compound; theory; remark; result
Fm-3m TiN(100)/Fmmm Rb2P3(111) stack; r²SCAN+rVV10 with HSE06 band edges; this method failed a lab check: a barrier's change between two metals on one substrate; "ΦBn 0.621 eV; ΦBp 0.736 eV"
Fm-3m BaSe(100) on F-43m GaP(100); r²SCAN+rVV10; -; "work of separation per unit area 0.662 J/m^2; shortest interatomic distance across the interface 2.48 angstrom; interface dipole -1.80 eV"